Relaxed structures from a DFT study of these cases:
- the reaction Ga(OiPr)* + Cl* + iPrOH(g) → Ga(OiPr)2* + HCl(g) at a top Ga atom (originally bonded to 3 N and 2 Cl) on GaN(0001), with three Cl for every four top Ga atoms
- a top Ga atom (originally bonded to 3 N and 2 Cl) carrying 1 OiPr (the surface has 1 Cl fewer) on GaN(0001), with three Cl for every four top Ga atoms
- a top Ga atom (originally bonded to 3 N and 2 Cl) carrying 2 OiPr (the surface has 2 Cl fewer) on GaN(0001), with three Cl for every four top Ga atoms

They can include metastable forms and reference structures, such as a clean host or a free molecule. Learned potentials proposed many of the starting structures, and made any amorphous part.

A slab (C6Cl7Ga48H23N48O2), relaxed in r2SCAN+rVV10 with the first 57 atoms held:
134
Lattice="11.0056 0 0 -5.5028 9.5311 0 0 0 32.5" pbc="T T F"
H 1.829 0.009 6
H -0.906 1.589 6
H 1.829 3.167 6
H 7.332 3.187 6
H 4.597 4.766 6
H 7.332 6.345 6
H 1.829 6.364 6
H -0.906 7.943 6
H 1.829 9.522 6
N 7.339 0.003 7.02
N 4.586 1.589 6.954
N 10.085 1.589 7.02
N 1.836 3.18 7.02
N 7.339 3.174 7.02
N -0.917 4.766 6.954
N 4.582 4.766 7.02
N -3.667 6.357 7.02
N 1.836 6.351 7.02
N -0.921 7.943 7.02
N 4.586 7.943 6.954
N -3.667 9.528 7.02
Ga 3.708 0.068 7.603
Ga 0.917 1.589 7.639
Ga 6.341 1.589 7.603
Ga 3.708 3.109 7.603
Ga -1.795 3.245 7.603
Ga 0.838 4.766 7.603
Ga 6.42 4.766 7.639
Ga -1.795 6.286 7.603
Ga 3.708 6.422 7.603
Ga 0.917 7.943 7.639
Ga 6.341 7.943 7.603
Ga 3.708 9.463 7.603
N 3.668 0 9.56
N 9.171 0 9.56
N 0.917 1.589 9.56
N 6.42 1.589 9.56
N -1.834 3.177 9.56
N 3.668 3.177 9.56
N 0.917 4.766 9.56
N 6.42 4.766 9.56
N -1.834 6.354 9.56
N 3.668 6.354 9.56
N -4.586 7.943 9.56
N 0.917 7.943 9.56
Ga 1.834 0 10.198
Ga 7.337 0 10.198
Ga -0.917 1.589 10.198
Ga 4.586 1.589 10.198
Ga 1.834 3.177 10.198
Ga 7.337 3.177 10.198
Ga -0.917 4.766 10.198
Ga 4.586 4.766 10.198
Ga -3.669 6.354 10.198
Ga 1.834 6.354 10.198
Ga -0.917 7.943 10.198
Ga 4.586 7.943 10.198
N 7.325 0.016 12.145
N -0.901 1.587 12.141
N 4.578 1.586 12.142
N 1.824 3.17 12.147
N 7.316 3.188 12.138
N -0.923 4.752 12.149
N 4.599 4.767 12.132
N -3.666 6.368 12.122
N 4.559 7.943 12.128
N -0.89 7.953 12.144
N 1.865 0.006 12.153
N 1.829 6.319 12.158
Ga -1.824 6.364 12.743
Ga 6.399 7.957 12.729
Ga 3.708 0.002 12.835
Ga 9.161 0.012 12.776
Ga 0.931 1.58 12.813
Ga 6.395 1.611 12.819
Ga 3.666 3.18 12.766
Ga 9.143 3.159 12.78
Ga 0.899 4.73 12.836
Ga 6.427 4.791 12.787
Ga 3.673 6.338 12.794
Ga 0.951 7.93 12.789
N 6.369 7.975 14.641
N 9.152 0.022 14.716
N 9.094 3.13 14.709
N 3.663 3.206 14.673
N 6.444 4.871 14.735
N 3.688 6.319 14.74
N -1.817 6.378 14.67
N 1.006 7.905 14.727
N 0.943 1.542 14.776
N 6.366 1.633 14.763
N 0.854 4.67 14.835
N -1.744 9.513 14.841
Ga 7.322 0.036 15.344
Ga -1.026 4.734 15.328
Ga -3.631 6.46 15.298
Ga 4.55 7.954 15.335
Ga -3.615 9.472 15.336
Ga 10.081 1.59 15.354
Ga 4.617 4.703 15.386
Ga 1.846 6.264 15.412
Ga -0.82 7.879 15.382
Ga 4.534 1.708 15.542
Ga 1.919 3.084 15.499
Ga 7.237 3.249 15.476
O 2.924 1.954 16.849
O 5.607 3.366 16.774
Cl -2.396 4.622 17.2
Cl -3.364 7.891 17.202
Cl 2.618 5.071 17.261
Cl -0.155 7.004 17.348
Cl 7.04 0.313 17.478
Cl -0.685 1.876 17.504
Cl 4.339 8.049 17.494
H 5.313 5.783 17.602
H 1.684 0.781 18.005
H -1.353 9.505 18.038
C 2.541 1.438 18.171
C 5.481 3.691 18.203
H 4.45 3.421 18.423
C 5.657 5.178 18.442
H 6.69 5.448 18.65
H 1.29 3.131 18.735
C 3.682 0.641 18.76
H 7.454 3.067 18.872
C 2.082 2.51 19.143
C 6.407 2.932 19.136
H 4.444 1.302 19.164
H 6.21 1.869 19.183
H 5.045 5.496 19.288
H 2.897 3.151 19.477
H 3.309 0.018 19.576
H 1.679 1.999 20.021
H 6.259 3.35 20.136

A slab (C6Cl7Ga48H23N48O2), relaxed in r2SCAN+rVV10 with the first 57 atoms held:
134
Lattice="11.0056 0 0 -5.5028 9.5311 0 0 0 32.5" pbc="T T F"
H 1.829 0.009 6
H -0.906 1.589 6
H 1.829 3.167 6
H 7.332 3.187 6
H 4.597 4.766 6
H 7.332 6.345 6
H 1.829 6.364 6
H -0.906 7.943 6
H 1.829 9.522 6
N 7.339 0.003 7.02
N 4.586 1.589 6.954
N 10.085 1.589 7.02
N 1.836 3.18 7.02
N 7.339 3.174 7.02
N -0.917 4.766 6.954
N 4.582 4.766 7.02
N -3.667 6.357 7.02
N 1.836 6.351 7.02
N -0.921 7.943 7.02
N 4.586 7.943 6.954
N -3.667 9.528 7.02
Ga 3.708 0.068 7.603
Ga 0.917 1.589 7.639
Ga 6.341 1.589 7.603
Ga 3.708 3.109 7.603
Ga -1.795 3.245 7.603
Ga 0.838 4.766 7.603
Ga 6.42 4.766 7.639
Ga -1.795 6.286 7.603
Ga 3.708 6.422 7.603
Ga 0.917 7.943 7.639
Ga 6.341 7.943 7.603
Ga 3.708 9.463 7.603
N 3.668 0 9.56
N 9.171 0 9.56
N 0.917 1.589 9.56
N 6.42 1.589 9.56
N -1.834 3.177 9.56
N 3.668 3.177 9.56
N 0.917 4.766 9.56
N 6.42 4.766 9.56
N -1.834 6.354 9.56
N 3.668 6.354 9.56
N -4.586 7.943 9.56
N 0.917 7.943 9.56
Ga 1.834 0 10.198
Ga 7.337 0 10.198
Ga -0.917 1.589 10.198
Ga 4.586 1.589 10.198
Ga 1.834 3.177 10.198
Ga 7.337 3.177 10.198
Ga -0.917 4.766 10.198
Ga 4.586 4.766 10.198
Ga -3.669 6.354 10.198
Ga 1.834 6.354 10.198
Ga -0.917 7.943 10.198
Ga 4.586 7.943 10.198
N 1.827 0.011 12.132
N 4.592 1.583 12.142
N 10.075 1.584 12.122
N 1.836 3.153 12.138
N 7.315 3.195 12.144
N 4.578 4.747 12.145
N -0.902 4.767 12.149
N 1.827 6.369 12.141
N -0.906 7.937 12.146
N 4.599 7.919 12.129
N 7.316 0.024 12.153
N -3.636 6.367 12.158
Ga 9.157 3.18 12.743
Ga 3.666 9.506 12.729
Ga 0.892 1.582 12.787
Ga 6.398 1.622 12.836
Ga 3.662 3.145 12.819
Ga 0.947 4.75 12.78
Ga 6.414 4.802 12.789
Ga 3.663 6.339 12.777
Ga -1.794 6.356 12.835
Ga -4.574 7.954 12.794
Ga 0.917 7.959 12.813
Ga -1.835 9.528 12.767
N 3.666 9.47 14.642
N 0.814 1.556 14.735
N 9.142 3.18 14.67
N 0.996 4.722 14.709
N 6.409 4.862 14.728
N 3.659 6.326 14.716
N -4.565 7.977 14.739
N -1.856 9.512 14.674
N 6.39 1.676 14.841
N 3.656 3.108 14.763
N -1.72 6.347 14.836
N 0.944 7.988 14.776
Ga 7.36 0.076 15.338
Ga 9.978 1.568 15.296
Ga -0.836 4.687 15.328
Ga 4.562 4.734 15.344
Ga 4.594 7.906 15.335
Ga 1.873 0.058 15.386
Ga 7.344 3.293 15.383
Ga 1.837 6.347 15.353
Ga -3.597 6.41 15.413
Ga 4.508 1.485 15.542
Ga 1.821 3.055 15.477
Ga -0.879 8.062 15.5
O 2.538 1.583 16.774
O -0.398 9.495 16.849
Cl 8.604 1.081 17.203
Cl -0.051 3.556 17.2
Cl 7.77 4.304 17.35
Cl -2.95 7.672 17.263
Cl 4.466 4.348 17.478
Cl 1.473 6.409 17.504
Cl 4.618 7.675 17.494
H 0.59 0.121 17.603
H 6.2 2.015 18.046
H 1.234 9.006 18.009
C 2.319 1.31 18.203
C 0.237 9.419 18.174
H 3.068 0.551 18.422
C 0.943 0.721 18.441
H 0.194 1.482 18.649
H -0.605 7.488 18.732
C 5.859 1.273 18.767
H 1.878 3.332 18.871
C 2.515 2.491 19.136
C -0.463 8.484 19.142
H 4.907 1.601 19.175
H 3.535 2.849 19.184
H 0.973 0.033 19.289
H -1.428 8.868 19.475
H 6.588 1.26 19.58
H 0.179 8.39 20.022
H 2.224 2.156 20.136

A slab (C6Cl7Ga48H23N48O2), relaxed in r2SCAN+rVV10 with the first 57 atoms held:
134
Lattice="11.0056 0 0 -5.5028 9.5311 0 0 0 32.5" pbc="T T F"
H 1.829 0.009 6
H -0.906 1.589 6
H 1.829 3.167 6
H 7.332 3.187 6
H 4.597 4.766 6
H 7.332 6.345 6
H 1.829 6.364 6
H -0.906 7.943 6
H 1.829 9.522 6
N 7.339 0.003 7.02
N 4.586 1.589 6.954
N 10.085 1.589 7.02
N 1.836 3.18 7.02
N 7.339 3.174 7.02
N -0.917 4.766 6.954
N 4.582 4.766 7.02
N -3.667 6.357 7.02
N 1.836 6.351 7.02
N -0.921 7.943 7.02
N 4.586 7.943 6.954
N -3.667 9.528 7.02
Ga 3.708 0.068 7.603
Ga 0.917 1.589 7.639
Ga 6.341 1.589 7.603
Ga 3.708 3.109 7.603
Ga -1.795 3.245 7.603
Ga 0.838 4.766 7.603
Ga 6.42 4.766 7.639
Ga -1.795 6.286 7.603
Ga 3.708 6.422 7.603
Ga 0.917 7.943 7.639
Ga 6.341 7.943 7.603
Ga 3.708 9.463 7.603
N 3.668 0 9.56
N 9.171 0 9.56
N 0.917 1.589 9.56
N 6.42 1.589 9.56
N -1.834 3.177 9.56
N 3.668 3.177 9.56
N 0.917 4.766 9.56
N 6.42 4.766 9.56
N -1.834 6.354 9.56
N 3.668 6.354 9.56
N -4.586 7.943 9.56
N 0.917 7.943 9.56
Ga 1.834 0 10.198
Ga 7.337 0 10.198
Ga -0.917 1.589 10.198
Ga 4.586 1.589 10.198
Ga 1.834 3.177 10.198
Ga 7.337 3.177 10.198
Ga -0.917 4.766 10.198
Ga 4.586 4.766 10.198
Ga -3.669 6.354 10.198
Ga 1.834 6.354 10.198
Ga -0.917 7.943 10.198
Ga 4.586 7.943 10.198
N 7.332 0.011 12.131
N -0.909 1.581 12.131
N 4.583 1.579 12.142
N 1.829 3.175 12.139
N 7.315 3.203 12.134
N -0.927 4.753 12.142
N 4.594 4.758 12.148
N 1.831 6.321 12.149
N -3.679 6.378 12.14
N -0.9 7.947 12.142
N 4.575 7.935 12.14
N 1.868 0.012 12.151
Ga -1.835 6.358 12.748
Ga 9.166 -0.001 12.772
Ga 0.926 1.587 12.794
Ga 6.412 1.61 12.788
Ga 3.663 3.163 12.774
Ga 9.144 3.157 12.769
Ga 0.896 4.734 12.821
Ga 6.423 4.797 12.81
Ga 3.668 6.338 12.799
Ga 0.945 7.931 12.764
Ga -4.595 7.984 12.786
Ga -1.799 9.528 12.841
N 0.916 1.581 14.723
N 6.423 1.629 14.714
N 3.659 3.146 14.703
N 9.097 3.129 14.691
N -1.835 6.364 14.676
N 0.997 7.907 14.688
N -4.605 8.053 14.721
N 3.653 9.529 14.71
N 0.847 4.681 14.804
N 6.425 4.876 14.784
N 3.666 6.313 14.755
N -1.716 9.507 14.846
Ga 7.33 0.018 15.312
Ga 10.077 1.581 15.321
Ga -1.028 4.728 15.324
Ga -3.646 6.49 15.333
Ga 4.579 4.689 15.376
Ga 1.81 6.269 15.405
Ga -0.817 7.86 15.352
Ga 4.562 7.949 15.359
Ga 1.937 0.082 15.477
Ga 4.633 1.669 15.493
Ga 1.884 3.087 15.476
Ga 7.257 3.24 15.478
O 2.597 1.515 16.833
O 5.602 3.161 16.772
Cl -2.336 4.472 17.23
Cl 2.654 4.768 17.202
Cl 0.006 6.809 17.251
Cl -3.324 7.648 17.289
Cl 6.899 0.207 17.435
Cl -0.77 1.65 17.49
Cl 4.239 7.871 17.512
H 5.269 5.593 17.58
C 5.481 3.503 18.2
H -1.514 9.241 18.172
H 1.546 0.473 18.262
C 2.379 1.177 18.26
H 4.452 3.236 18.436
C 5.652 4.995 18.408
H 6.69 5.275 18.566
H 1.156 2.922 18.717
C 3.616 0.505 18.813
H 7.457 2.842 18.822
H 4.411 1.231 18.953
C 1.973 2.345 19.138
C 6.42 2.772 19.145
H 6.184 1.724 19.283
H 5.077 5.317 19.279
H 2.802 3.014 19.364
H 3.389 0.063 19.786
H 1.624 1.925 20.085
H 6.341 3.265 20.117

A slab (C6Cl7Ga48H23N48O2), relaxed in r2SCAN+rVV10 with the first 57 atoms held:
134
Lattice="11.0056 0 0 -5.5028 9.5311 0 0 0 32.5" pbc="T T F"
H 1.829 0.009 6
H -0.906 1.589 6
H 1.829 3.167 6
H 7.332 3.187 6
H 4.597 4.766 6
H 7.332 6.345 6
H 1.829 6.364 6
H -0.906 7.943 6
H 1.829 9.522 6
N 7.339 0.003 7.02
N 4.586 1.589 6.954
N 10.085 1.589 7.02
N 1.836 3.18 7.02
N 7.339 3.174 7.02
N -0.917 4.766 6.954
N 4.582 4.766 7.02
N -3.667 6.357 7.02
N 1.836 6.351 7.02
N -0.921 7.943 7.02
N 4.586 7.943 6.954
N -3.667 9.528 7.02
Ga 3.708 0.068 7.603
Ga 0.917 1.589 7.639
Ga 6.341 1.589 7.603
Ga 3.708 3.109 7.603
Ga -1.795 3.245 7.603
Ga 0.838 4.766 7.603
Ga 6.42 4.766 7.639
Ga -1.795 6.286 7.603
Ga 3.708 6.422 7.603
Ga 0.917 7.943 7.639
Ga 6.341 7.943 7.603
Ga 3.708 9.463 7.603
N 3.668 0 9.56
N 9.171 0 9.56
N 0.917 1.589 9.56
N 6.42 1.589 9.56
N -1.834 3.177 9.56
N 3.668 3.177 9.56
N 0.917 4.766 9.56
N 6.42 4.766 9.56
N -1.834 6.354 9.56
N 3.668 6.354 9.56
N -4.586 7.943 9.56
N 0.917 7.943 9.56
Ga 1.834 0 10.198
Ga 7.337 0 10.198
Ga -0.917 1.589 10.198
Ga 4.586 1.589 10.198
Ga 1.834 3.177 10.198
Ga 7.337 3.177 10.198
Ga -0.917 4.766 10.198
Ga 4.586 4.766 10.198
Ga -3.669 6.354 10.198
Ga 1.834 6.354 10.198
Ga -0.917 7.943 10.198
Ga 4.586 7.943 10.198
N 7.332 0.011 12.132
N -0.909 1.581 12.131
N 4.583 1.579 12.143
N 1.829 3.176 12.139
N 7.316 3.203 12.134
N -0.926 4.753 12.141
N 4.594 4.758 12.148
N 1.831 6.321 12.149
N -3.679 6.378 12.14
N -0.9 7.947 12.142
N 4.575 7.935 12.14
N 1.868 0.013 12.151
Ga -1.835 6.358 12.748
Ga 0.926 1.587 12.794
Ga 6.413 1.61 12.788
Ga 3.663 3.163 12.774
Ga 9.145 3.158 12.768
Ga 0.896 4.734 12.821
Ga 6.423 4.797 12.81
Ga 3.668 6.338 12.8
Ga 0.945 7.931 12.764
Ga -4.595 7.985 12.787
Ga -1.799 9.528 12.842
Ga 3.663 9.53 12.772
N 0.916 1.581 14.723
N 6.424 1.63 14.714
N 3.659 3.145 14.703
N 9.098 3.129 14.691
N -1.835 6.364 14.676
N 0.997 7.907 14.689
N -4.605 8.054 14.721
N 3.653 9.529 14.71
N 0.847 4.681 14.803
N 6.425 4.876 14.783
N 3.667 6.312 14.755
N -1.716 9.507 14.847
Ga 7.33 0.019 15.312
Ga 10.077 1.581 15.32
Ga -1.028 4.729 15.325
Ga -3.646 6.49 15.332
Ga 4.58 4.688 15.376
Ga 1.81 6.269 15.405
Ga -0.817 7.86 15.353
Ga 4.562 7.949 15.36
Ga 1.936 0.083 15.478
Ga 4.633 1.669 15.492
Ga 1.884 3.088 15.476
Ga 7.259 3.241 15.476
O 2.594 1.514 16.834
O 5.599 3.166 16.771
Cl -2.339 4.47 17.23
Cl 2.648 4.767 17.203
Cl 0.002 6.807 17.251
Cl -3.326 7.647 17.29
Cl 6.892 0.208 17.433
Cl -0.773 1.65 17.49
Cl 4.234 7.871 17.512
H 5.265 5.596 17.582
C 5.477 3.506 18.199
H -1.516 9.242 18.175
H 1.543 0.472 18.264
C 2.376 1.177 18.261
H 4.448 3.239 18.435
C 5.649 4.997 18.41
H 6.688 5.276 18.568
H 1.15 2.919 18.718
C 3.612 0.505 18.815
H 7.452 2.843 18.822
H 4.406 1.232 18.957
C 1.97 2.344 19.139
C 6.415 2.773 19.144
H 6.178 1.725 19.279
H 5.075 5.318 19.281
H 2.798 3.015 19.362
H 3.384 0.062 19.787
H 1.623 1.925 20.087
H 6.335 3.264 20.117
